Simulation summary

With r2SCAN+rVV10, we obtain for the etch step (*Si)2(*SiF)CF + HF(g) → (*Si)2CHF + *SiF2 (HF breaking the C-Si dimer bond; C in place of the reacting Si atom) on Si(100)-(2×1), with one F on each dimer atom (1.18 nm² cell) (remark: not checked against measurements) an E_ads of the reactant (negative if bound) of -0.43 eV.
With r2SCAN+rVV10, we obtain for a W atom (bonded to 5 Cl, and to Co and 2 Si of the surface) of intact adsorbed WCl5 on bare CoSi2(111), ending in a Si-Co-Si trilayer (coverage 0.91 per nm²) (remark: may be in another magnetic state; at best metastable, as a reacted form is lower) a shortest W–Cl bond length of 2.30 Å, a largest bonded W–Cl distance of 2.58 Å, an adsorbate–surface W–Co bond length of 2.44 Å, an adsorbate–surface W–Si bond length of 2.87 Å and a height above the topmost non-hydrogen atom of the adsorbate-free surface of 2.0 Å.
With transition-state theory on PBEsol, we obtain for a single Ta adatom at a type-A step edge (square microfacet) of Ru(0001) (remark: the same calculation in r2SCAN+rVV10 missed its lab check on barriers; the prefactor is assumed, and may be tenfold off) a frequency per pathway of exchange descent at the step edge at 25 °C of 2.1e+06 s⁻¹, a frequency per pathway of exchange descent at the step edge at 100 °C of 3.4e+07 s⁻¹, a frequency per pathway of exchange descent at the step edge at 250 °C of 7.9e+08 s⁻¹ and a frequency per pathway of exchange descent at the step edge at 400 °C of 4.6e+09 s⁻¹.
Calculations on the aqueous cleavage of the Si-O bond of Si(OH)3-OAl(OH)3⁻ (a cluster model of a silicate of Al) by HF with H3O⁺ (3 further explicit waters, etchant at 1 mol/L, its parts already together, associative path) with LC-ωPBE-D3(BJ)/SMD//B3LYP-D4 (remark: this method missed its lab check; the metal has fewer neighbors than in many solids, so may react far more easily than its film; the metal may hold too few waters; forms with a further bridge, which can be much lower, were left out) yield an overall free-energy barrier ΔG‡ (25 °C, largest climb from the reactants or any earlier minimum) of 46.5 kJ/mol and a log10 of the Eyring rate constant per bond (s⁻¹) at 25 °C and 1 M preassociated etchant of 4.6.
Calculations on a Zn atom (with a share of the trapped electrons; neighbours O at 1.97 and 2.09 Å; nearest metal Ga at 2.42 Å; 1.5 Å from the defect) at an O vacancy with one H 3.4 Å away (charge -1; as H on metal; the missing O was bonded to 1 Ga and 3 Zn; the metals nearest to the vacant site are Zn at 1.5 Å, Ga at 1.6 Å, Zn at 2.8 Å, Zn at 3.3 Å and Zn at 3.4 Å) in amorphous indium gallium zinc oxide with an atomic ratio of In:Ga:Zn = 1:1:2 with HSE06 ΔSCF on r2SCAN geometries (remark: not checked against measurements; a learned potential made the glass; metals trap two of the electrons, and in HSE06 such forms are almost never as stable as charge +1; without the cell's charged background, about 0.2 eV higher per unit of positive charge) yield a Zn 2p core-level binding energy shift relative to the Zn average in the defect-free film of 0.62 eV.
Calculations on a Zn atom (bonded to 4 O; 3.06 Å from the defect) at an O vacancy (charge +2; the missing O was bonded to 1 In and 3 Zn; nearest metals Zn at 2.4 Å, Zn at 2.5 Å, Zn at 2.7 Å, Zn at 3.1 Å and In at 3.1 Å) in non-crystalline In-Zn oxide of metal composition In:Zn = 1:5 with DFT-r2SCAN (remark: not checked against measurements; a learned potential made the glass; includes a lasting rearrangement of the glass; without the cell's charged background, about 0.2 eV higher per unit of positive charge; with the core hole its sign may differ) yield a ΔEB(Zn 1s, initial state) with respect to the pristine-film Zn average of 0.13 eV and an initial-state Zn 1s core-level binding energy shift relative to the same atom in the defect-free structure of -0.12 eV.
Calculations on a freestanding [100]-oriented nanowire, 0.83 nm in diameter, of Ta2Si (ditantalum silicide) [No. 140] (21 atoms per repeat, as Ta14Si7) with PBEsol + non-self-consistent spin-orbit coupling on rescaled r2SCAN geometries (remark: functionals differ widely on its moments) yield a Fermi-level DOS per atom of 0.643 states/(eV atom).
With rev-vdW-DF2, we obtain for adsorbed N atom on (CH3)3CN-precovered Mo(110), (CH3)3CN precoverage 2.9 × 10¹⁴ cm⁻² (1.75 nm² cell) a minimum adsorbate–surface N–Mo distance of 1.96 Å.
Calculations on CH3N(CH)CH2 on the mixed aluminum/ruthenium-terminated RuAl (110) surface with RPBE//rev-vdW-DF2 (remark: the same calculation in rev-vdW-DF2 missed its lab check) yield a formation energy taking CH4(g), NH3(g) and H2(g) as reference states of 4.10 eV.
With DFT-r2SCAN, we obtain for cleavage through a sheet of Mn on Ti sites in the (100) plane of TiN [Fm-3m] (2.79 Mn per nm² or 1 per 4 primitive cells of the plane, neutral cell, cut between atomic planes 2.12 Å apart, with Ti and N outermost on both sides, with Mn on the relaxed surface after cleaving) a q_Bader(Mn) of 1.33 e, a minimum Mn-N distance of 2.17 Å, a Mn height above the topmost host atom of 0.09 Å and a Mn site moment, m(Mn) of 4.03 μB.
With DFT-HSE06, we obtain for As on Si's site next to Cl on C's site in 4H-SiC [P63mc] (in its lowest form at each charge) (remark: not checked against measurements) a lowest principal elastic dipole moment at charge +2 and EF = Ev (positive sign: defect expands the lattice) of 14.6 eV, an intermediate principal value of the force dipole tensor (elastic dipole, positive for dilation of the crystal) in the +2 charge state, EF at the valence band top of 23.2 eV and a P_max(q = +2, EF = E_VBM), largest eigenvalue of the elastic dipole tensor (positive = expansion) of 26.5 eV.
Calculations on the ligand transfer Cl* + Hhfac → hfac* + HCl, which hands hfac to a top Cu atom (originally bonded to 3 Cl) on CuCl(110) slab (1.60 nm² cell) with RPBE//r2SCAN+rVV10 (remark: not checked against measurements; the whole slab distorted, so it may not be the real surface) yield a reactant adsorption energy before reaction (negative means binding) of 0.61 eV and a reaction energy ΔE = E(separated products) − E(separated reactants), lowest-energy surface structure found of 1.44 eV.
With DFT-HSE06, we obtain for boron in an interstitial position (B_i) in beta-silicon nitride [No. 176] (remark: the guest may have taken a host atom's site) a nearest-neighbour B–N distance, charge state -3 of 1.70 Å.
With DFT-r2SCAN, we obtain for N on O's site near the interface of amorphous Al2O3 on amorphous InGaZnO4 (6.6 Å into the amorphous InGaZnO4 from interface 2, at a site bonded to 2 Ga + 1 In + 1 Zn) (remark: one site in one model; the glass itself may hold the carrier; includes a wider rearrangement of the stack; not converged with the cell's size; an unsure charge correction; the same calculation in HSE06 missed its lab check) a thermodynamic charge-state transition energy (+5/-1) measured from the valence band top of amorphous InGaZnO4 of 1.07 eV.
Calculations on the H2O2-induced oxidation in water of the Ge–Se linkage in a GeH2(OH)–SeGeH3 cluster representing GeSe (3 further explicit waters, etchant at 1 mol/L, multistep oxidation) with B3LYP-D4/C-PCM (remark: this method missed its lab check; B3LYP-D4 and ωB97M-V disagree, so the saddle may be misplaced) yield a rise in G at 25 °C evaluated between the same two points as the ωB97M-V barrier of 90.9 kJ/mol.
Calculations on a C atom (in C3H7AlO; bonded to 3 H and C; 1.6 Å above the adsorbate-free surface's top heavy atom) of the adsorbed product of the step O-H* + O-AlMe(OiPr)* → (O)2Al(OiPr)* + CH4 (earlier: AlMe2(OiPr) monomer binds at O-H and loses Me as CH4) on amorphous Ta2O5 with 4.7 OH per nm² (coverage 0.79 per nm²) with HSE06 ΔSCF on r2SCAN+rVV10 geometries (remark: its lab check passed, but had no case like this; one small patch, and a learned potential made the glass; the surface is metastable, as it has a lower form; the product may have lower forms) yield a BE(C 1s) relative to E_vac of the surface prior to adsorption (single-line experimental calibration) of 289.78 eV.
Calculations on chd adsorbed on Ir(111) precovered with 2.9 CH2CHCH2 per nm² (1.03 nm² cell, chd: 1,3-cyclohexadiene) with r2SCAN+rVV10//rev-vdW-DF2 (remark: the same calculation in rev-vdW-DF2 missed its lab check on clean surfaces; the layer rearranges into a higher form than its reference, and a lower one may exist) yield an adsorbate binding energy (negative = attractive) of -2.22 eV and a coverage-induced change in adsorption energy from the clean surface (positive if weaker) of 0.74 eV.
Calculations on a Cl atom (bonded to Si, and to Hf of the surface; Cl-Si 2.14 Å, Cl-surface Hf 2.96 Å) of intact adsorbed SiMeCl3 on hydroxylated monoclinic HfO2(-111), with 2.3 terminal OH and 2.3 bridging OH per nm² (coverage 0.76 per nm²) with PBEsol ΔSCF on r2SCAN+rVV10 geometries (remark: not checked against measurements; at best metastable, as a reacted form is lower) yield a core-level Cl 2p3/2 binding-energy shift (relative to Cl bonded to Si in gaseous SiMeCl3) of -1.38 eV.
Calculations on the sulfur–oxygen complex (S_N–O_N) in wurtzite aluminum nitride [No. 186] (charge +1, spin 1/2, about C1 symmetry, nucleus: Al with 4 N at 1.87 to 1.89 Å, 5.01 Å from the atom with the most spin) with DFT-HSE06 (remark: this charge is never the stable one) yield a ²⁷Al CQ of 1.58 MHz, an EFG asymmetry (Vxx − Vyy)/Vzz of 0.87, an integrated spin magnetization in the atom's Voronoi volume of 0.011 electrons, a s-projected spin magnetization within the atom's PAW sphere of 0.003 electrons, an integrated p spin density inside the atomic PAW sphere of 0.004 electrons and a d contribution to the site's PAW-sphere spin magnetisation of 0.001 electrons.
Calculations on Sc(N(CH3)2)3 + O → Sc(CH3NCH2)(N(CH3)2)2 + OH in the gas phase with PBE0-D3(BJ)//ωB97X-D3(BJ) (remark: the same calculation in ωB97M-V missed its lab check on transition metals' reaction enthalpies) yield an enthalpy of reaction at 298 K of -94.3 kJ/mol.
Calculations on phosphorus substituting for sulfur (P_S) in zinc-blende ZnS (net spin 0 μB at charge +1 and 1 μB at charge 0) with HISS + one-dimensional multiphonon theory with HSE06 coupling (remark: a lower electronic state was found; one vibration describes it poorly; such values missed their lab check badly, and real capture can be far faster) yield a direct MPE hole capture cross section at 300 K (initial charge 0) of 1.9e-16 cm².
With rev-vdW-DF2 on r2SCAN+rVV10 geometries, we obtain for free-standing monolayer 1H-MoS2 with three empty S columns encircling one ring and one adsorbed Sr atom (remark: the same calculation in r2SCAN+rVV10 missed its lab check; a lower state that displaces an atom of the sheet isn't counted) a depth of the deepest binding site below the free-atom energy (positive if bound) of 4.59 eV and an energy relative to an adatom on the pristine sheet at its deepest site of -3.29 eV.
Calculations on an N vacancy near the pseudomorphic Al0.5Ga0.5N/GaN(0001) interface (3.5 Å into the Al0.5Ga0.5N from interface 1, the Ga face, (0001), of GaN against Al0.5Ga0.5N, at a site bonded to 2 Al + 2 Ga) with DFT-HSE06 (remark: one site in one model; one charge is only metastable; this method missed its lab check) yield a trap energy ET − EV for the +1/0 transition, with respect to the GaN valence band of 3.32 eV, a distance below the GaN CBM of the Fermi level at which charge states +1 and 0 have equal formation energy of -0.10 eV, a trap energy ET − EV for the +1/0 transition, with respect to the Al0.5Ga0.5N valence band of 3.60 eV, a distance below the Al0.5Ga0.5N CBM of the Fermi level at which charge states +1 and 0 have equal formation energy of 0.55 eV, a trap energy ET − EV for the 0/-1 transition, with respect to the GaN valence band of 3.58 eV and a distance below the GaN CBM of the Fermi level at which charge states 0 and -1 have equal formation energy of -0.37 eV.
Calculations on the aqueous cleavage of the Al-N bond of AlCl2(H2O)-NHAl(OH)2(H2O) (a cluster model of AlN) by HCl (3 further explicit waters, etchant at 1 mol/L, its parts already together, a path on which the metal first binds the new group) with PBE0-D3(BJ)/SMD//B3LYP-D4 (remark: this method missed its lab check; includes the metal's uptake of water; the metal may hold too few waters; forms with a further bridge, which can be much lower, were left out) yield a Gibbs energy of activation Δ‡G for TS1 measured from the isolated reactants (formation of the Al-Cl bond, 25 °C) of 0.0 kJ/mol, a G_rel of the intermediate after coordination of a new non-water ligand to the metal and before bond cleavage (25 °C, reference: separated reactants) of -3.6 kJ/mol, a Gibbs energy at 25 °C of the second transition state, where the aluminum–nitrogen bond breaks, referenced to infinitely separated reactants of 48.4 kJ/mol and a free energy of the product complex with respect to the isolated reactants at 25 °C of -60.1 kJ/mol.